DFT results

methylated amorphous SiO2 (a model of SiOCH), with 2.8 Si-CH3 and 1.4 OH per nm², reaction O-H* + SiHCl3 → O-SiCl3* + H2, 1.45 nm² cell, gas at 10 Pa; transition-state theory on rev-vdW-DF2//r²SCAN+rVV10 (remark: this method missed its lab check on sticking probabilities; one patch of a glass that a learned potential made; the slab may have a lower form; with estimated vibrations); lg(r_net / s⁻¹) per site, competing pathways excluded, T = 150 °C -13.5; lg(r_net / s⁻¹) per site, competing pathways excluded, T = 250 °C -11.1; lg(r_net / s⁻¹) per site, competing pathways excluded, T = 350 °C -9.4; lg(r_net / s⁻¹) per site, competing pathways excluded, T = 450 °C -8.1